{"formula": "MgZnO2 (010) surface", "sg": "Pmmn", "case": "slab thickness = 8.5 Å", "xc": "PBE+D3(BJ)", "remark": "doubtful: it includes the strain energy of another functional's geometry", "specific surface energy [J m⁻²]": 1.13}
{"formula": "HfTi3N4 (010) surface", "sg": "C2/m", "case": "slab thickness = 4.6 Å", "xc": "PET-OMAD-S (machine-learned potential)", "specific surface energy [J m⁻²]": 3.08}
{"formula": "Ta2AsP (010) surface", "sg": "Imm2", "case": "slab thickness = 10.1 Å", "xc": "DFT (r2SCAN)", "remark": "doubtful: it includes the strain energy of another functional's geometry", "specific surface energy [J m⁻²]": 2.73}
{"formula": "CrFeSb2 (10-10) surface", "sg": "P-3m1", "case": "slab thickness = 13.6 Å", "xc": "DFT (PBEsol)", "specific surface energy [J m⁻²]": 1.35}
{"formula": "CrF2 (001) surface", "sg": "P21/c", "case": "slab thickness = 11.8 Å", "xc": "DFT (PBE)", "specific surface energy [J m⁻²]": 0.89}
{"formula": "SiGeO4 (100) surface", "sg": "P21", "case": "slab thickness = 4.4 Å", "xc": "MACE-MPA-0 (machine-learned potential)", "specific surface energy [J m⁻²]": 0.46}
{"formula": "RuPt", "sg": "Pmn21", "case": "(100) surface, 5.4 Å film", "xc": "DFT (PBEsol)", "specific surface energy [J m⁻²]": 2.86}
{"formula": "Zr4CN (100) surface", "sg": "Cmmm", "case": "slab thickness = 7.6 Å", "xc": "DFT (PBEsol)", "specific surface energy [J m⁻²]": 2.35}
{"formula": "Si5C2Ge3 (100) surface", "sg": "Imm2", "case": "slab thickness = 5.2 Å", "xc": "DFT-LDA", "remark": "doubtful: it includes the strain energy of another functional's geometry", "specific surface energy [J m⁻²]": 1.34}
{"formula": "Cu2Zn (100) surface", "sg": "I4/mmm", "case": "slab thickness = 6.6 Å", "xc": "PET-OMat-S (machine-learned potential)", "specific surface energy [J m⁻²]": 1.47}
{"formula": "SnGe4STe4 (010) surface", "sg": "Cm", "case": "slab thickness = 8.4 Å", "xc": "WC", "remark": "doubtful: it includes the strain energy of another functional's geometry", "specific surface energy [J m⁻²]": 0.34}
{"formula": "LuScO3 (11-20) surface", "sg": "P3m1", "case": "slab thickness = 5.1 Å", "xc": "DFT (PBE)", "remark": "doubtful: it includes the strain energy of another functional's geometry", "specific surface energy [J m⁻²]": 1.36}